PBEsol+DMFT run on NiSeS (P213, #198) finished: calculated E_g = 0.00 eV
MACE-MPA-0 (machine-learned potential) run on Sr3MnN3 (P63/m, #176) finished: cell volume per atom = 19.3 A^3/atom
SCAN+rVV10 run on La2PdAgGe2 (P-6m2, #187) finished: electronic DOS in a window of about ±0.4 eV centered on the Fermi energy = 0.591 states/eV per atom
SG4 run on HgTl (Pm-3m, #221), (110) surface plane, film thickness 13.3 Å finished: specific surface energy = 0.29 J m⁻²
DFT (r2SCAN) run on W3PN2 (P-62c, #190) finished: calculated E_g = 0.00 eV
SevenNet-0 (machine-learned potential) run on HfSSe, neutral vacancy on the S sublattice in a sheet, 36-atom cell, chemical potentials of the pure elements finished: E_f = 2.30 eV
DFT (r2SCAN) run on Ba2Au5As3 (C222, #21), Pb-for-Au substitution (site 4 of 4), 1 out of 15 finished: electronic DOS in a window of about ±0.4 eV centered on the Fermi energy = 0.344 states/eV per atom
DFT (r2SCAN) run on TiCu2Al (P63/mmc), (10-10) surface, 3.5 Å film finished: work function Φ = 3.80 eV
DFT (PBEsol) run on Nb2FeRh9 (P4/mmm, #123) finished: electronic DOS in a window of about ±0.4 eV centered on the Fermi energy = 0.792 states/eV per atom, spin polarization near the Fermi level = 9.42 %, highest spin magnetic moment among all atomic sites = 3.030 Bohr magnetons
OFR2 run on L12 Pt3Sn, In-for-Pt substitution, 1 out of 24 (remark: doubtful: it includes the strain energy of another functional's geometry) finished: ΔE_sub = 0.80 eV
DFT (r2SCAN) run on MgHfPtZn (F-43m, #216) finished: cell volume per atom = 16.9 A^3/atom
WC run on ordered Mg0.25Cd0.5Zn0.25S (R3m, #160), (11-20) surface plane, film thickness 8.0 Å (remark: doubtful: it includes the strain energy of another functional's geometry) finished: specific surface energy = 0.50 J m⁻²
HSE12s run on ErAu2Sn (I4/mmm, #139) finished: calculated E_g = 0.00 eV
DFT (PBEsol) run on LaCoIrGe2 (I-4m2, #119), neutral antisite Co on the Ge sublattice, 25-atom cell, chemical potentials of the pure elements finished: E_f = 1.75 eV
r2SCAN+rVV10 run on MgScPd6 (P4/mmm, #123) finished: electronic DOS in a window of about ±0.4 eV centered on the Fermi energy = 0.770 states/eV per atom
DFT (PBEsol) run on MnGa12 (Im-3) finished: net spin moment = 0.03 μ_B/atom